First-principles data

At the PBEsol on HSE06 geometries level, C on O's site next to Ti on Hf's site in HfO2 (space group Pca21) (charge -1, spin 1/2, on the O site with 3 Hf at a mean 2.10 Å, about C1 symmetry, nucleus: O with 2 Hf at 2.02 to 2.12 Å and 1 Ti at 2.10 Å, 2.66 Å from the atom with the most spin) (remark: this charge is never the stable one; the electron may be partly the host's own) shows a Fermi contact hyperfine coupling a_iso of ¹⁷O of -7.35 MHz, an anisotropic ¹⁷O hyperfine coupling constant b (A∥ = a + 2b) of -7.16 MHz, a C_Q(¹⁷O) of 1.51 MHz and a Voronoi spin population of the atom of 0.046 electrons.
According to PBEsol on HSE06 geometries, the Hᵢ-Y_Zr complex in m-zirconium dioxide (charge +1, spin 1/2, about C1 symmetry, nucleus: O with 2 Zr at 2.03 to 2.10 Å and 1 Y at 2.16 Å, 2.74 Å from the atom with the most spin) (remark: a lower, rearranged state exists) has a Fermi contact hyperfine coupling a_iso of ¹⁷O of -1.53 MHz, an anisotropic ¹⁷O hyperfine coupling constant b (A∥ = a + 2b) of -3.03 MHz and a Voronoi spin population of the atom of 0.018 electrons.
According to r2SCAN on HSE06 geometries, the Cuᵢ-Ga_Al complex in corundum (aluminum oxide) (charge +3, spin 1, about C1 symmetry, nucleus: O with 4 Al at 1.91 to 2.13 Å and 1 Cu at 1.92 Å, 1.92 Å from the atom with the most spin) (remark: in a test radical the isotropic part was over 25% off the all-electron value) has a Fermi contact hyperfine coupling a_iso of ¹⁷O of -21.7 MHz and an anisotropic ¹⁷O hyperfine coupling constant b (A∥ = a + 2b) of -14.8 MHz.
At the DD-PBE0 on HSE06 geometries level, the C_O-Be_Ga complex in β-gallium(III) oxide (space group #12) (charge 0, spin 1/2, on the Ga site with 4 O at a mean 1.84 Å and the O site with 3 Ga at a mean 1.87 Å, about C1 symmetry, nucleus: O with 1 C at 1.47 Å and 3 Ga at 1.99 to 2.23 Å, 1.47 Å from the atom with the most spin) (remark: this charge is never the stable one) shows a Fermi contact hyperfine coupling a_iso of ¹⁷O of -7.60 MHz, an anisotropic ¹⁷O hyperfine coupling constant b (A∥ = a + 2b) of -9.09 MHz, a C_Q(¹⁷O) of -6.64 MHz and a Voronoi spin population of the atom of 0.050 electrons.